Simulation summary

| Compound | Space group | Case | Theory | Remark | Result |
|---|---|---|---|---|---|
| wurtzite GaAs | - | - | r²SCAN | - | powder SHG coefficient 52.1 pm/V; max. d$_{SHG}$ (all polarizations parallel) 119 pm/V; Miller's delta 0.051 pm/V |
| ilmenite SnTiO$_{3}$ | - | electrons | r²SCAN + SOC | The undoped crystal's own electrons and holes change the coefficient by 10 μV/K or more up to 10¹⁸ per cm³ at 900 K, and the second set's often at heavier doping and lower temperature too. Those values hang on the gap, and on giving electrons and holes the same relaxation time. r2SCAN usually makes a gap too narrow. HSE06 gives these bands a gap of 1.88 eV | peak thermoelectric power factor per relaxation time at 300 K 32 ×10¹⁰ W/(m K² s); peak thermoelectric power factor per relaxation time at 600 K 40 ×10¹⁰ W/(m K² s); peak thermoelectric power factor per relaxation time at 900 K 44 ×10¹⁰ W/(m K² s) |
| lanthanum selenide LaSe$_{2}$ | P2$_{1}$/c, #14 | electrons | r²SCAN + SOC | The undoped crystal's own electrons and holes change the coefficient by 10 μV/K or more up to 10¹⁸ per cm³ at 600 K and up to 10¹⁹ at 900 K, and the second set's often at heavier doping and lower temperature too. Those values, of which some even have their sign reversed, hang on the gap, and on giving electrons and holes the same relaxation time. r2SCAN usually makes a gap too narrow. HSE06 gives these bands a gap of 0.66 eV | S at carrier concentration 1e+18 cm⁻³ and T = 600 K -148 uV/K; S at carrier concentration 1e+19 cm⁻³ and T = 600 K -276 uV/K; S at carrier concentration 1e+20 cm⁻³ and T = 600 K -111 uV/K |
| Sb$_{2}$F$_{7}$ | P2$_{1}$/m, #11 | electrons | HSE06 + SOC | - | S at carrier concentration 1e+18 cm⁻³ and T = 600 K -721 uV/K; S at carrier concentration 1e+19 cm⁻³ and T = 600 K -523 uV/K; S at carrier concentration 1e+20 cm⁻³ and T = 600 K -325 uV/K; S at carrier concentration 1e+21 cm⁻³ and T = 600 K -131 uV/K |
| lanthanum dysprosium sulfide LaDy$_{3}$S$_{6}$ | P2$_{1}$/m, #11 | - | r²SCAN | - | volume 24.0 A^3/atom |
| dysprosium copper tungsten oxide DyCuW$_{2}$O$_{8}$ | P$\bar{1}$, #2 | electrons | r²SCAN + SOC | The undoped crystal's own electrons and holes change the coefficient by 10 μV/K or more up to 10¹⁸ per cm³ at 900 K, and the second set's often at heavier doping and lower temperature too. Those values hang on the gap, and on giving electrons and holes the same relaxation time. r2SCAN usually makes a gap too narrow. In the DFT code and without spin-orbit coupling, HSE06 gives these bands a gap of 2.37 eV | S at carrier concentration 1e+18 cm⁻³ and T = 900 K -709 uV/K; S at carrier concentration 1e+19 cm⁻³ and T = 900 K -551 uV/K; S at carrier concentration 1e+20 cm⁻³ and T = 900 K -353 uV/K; S at carrier concentration 1e+21 cm⁻³ and T = 900 K -161 uV/K |
| Sr$_{2}$NI | R$\bar{3}$m, #166 | - | r²SCAN+rVV10 | - | per-axis rms displacement of Sr atoms from equilibrium at 298 K 0.093 Å; per-axis rms displacement of N atoms from equilibrium at 298 K 0.101 Å; per-axis rms displacement of I atoms from equilibrium at 298 K 0.103 Å |
| spinel ZnFe2O4 | Fd-3m | - | r²SCAN+U and HSE06 | - | maximum polar LO phonon wavenumber 641 cm⁻¹ |